Computed values

| Crystal | Theory | Result |
|---|---|---|
| vanadium on W's site in free-standing monolayer WSe2 (2H) under 2% biaxial tension | r2SCAN+rVV10 | most stable charge with Fermi level in mid gap -1 e |
| Sb_Te defect in a free-standing 2H-MoTe₂ monolayer | dielectric-dependent range-separated hybrid r2SCAN | most stable charge with Fermi level in mid gap -1 e; highest stable charge 1 e; lowest stable charge -1 e |
| Zn-for-B substitution in a suspended h-BN monolayer | rev-vdW-DF2 | most stable charge with Fermi level in mid gap -1 e |
| Al_S defect in a free-standing 2H-WS₂ monolayer | dielectric-dependent range-separated hybrid r2SCAN | most stable charge with Fermi level in mid gap 0.00 e; highest stable charge 1 e; lowest stable charge -1 e |
| P_S defect in a free-standing 2H-MoS₂ monolayer | rev-vdW-DF2 | most stable charge with Fermi level in mid gap -1 e |
| an adatom of Cr on free-standing monolayer 2H-MoSe2 | dielectric-dependent range-separated hybrid r2SCAN | most stable charge with Fermi level in mid gap 1 e; highest stable charge 1 e; lowest stable charge 0.00 e |